Simulation summary

MgCd2HgSeTe3 (space group Cm, #8)
functional: MACE-MPA-0+D3(BJ) (machine-learned potential)
energy of formation: -0.44 eV/atom

SrAu4In (space group F-43m, #216)
functional: rSCAN
energy of formation: -0.44 eV/atom

HgZn3TeS3 (space group Cm, #8)
functional: PET-OMAD-S (machine-learned potential)
energy of formation: -0.54 eV/atom

InGa2AlN2P2 (space group Pm, #6)
functional: HSE06
energy of formation: -0.30 eV/atom

Sr2HgP2 (space group I4/mmm, #139)
functional: HSE06
energy of formation: -0.91 eV/atom

AlGa3S6 (space group P1, #1)
functional: r2SCAN
energy of formation: -0.94 eV/atom

SiSeSF5 (space group Cm, #8)
functional: LDA
remark: doubtful: it includes the strain energy of another functional's geometry
energy of formation: -2.29 eV/atom

LuSc3In4 (space group I4/mmm, #139)
functional: optPBE-vdW
energy of formation: -0.40 eV/atom

ZrNbMo2Ge2 (space group P4mm, #99)
functional: r2SCAN
energy of formation: -0.43 eV/atom

TaMoRh6 (space group P-6m2, #187)
functional: r2SCAN
energy of formation: -0.45 eV/atom

CsRbHOCl (space group P1, #1)
functional: MACE-MPA-0 (machine-learned potential)
energy of formation: -1.66 eV/atom

scheelite-type yttrium orthovanadate (space group I4_1/a, #88)
functional: HSE06
remark: doubtful: it includes the strain energy of another functional's geometry
energy of formation: -3.16 eV/atom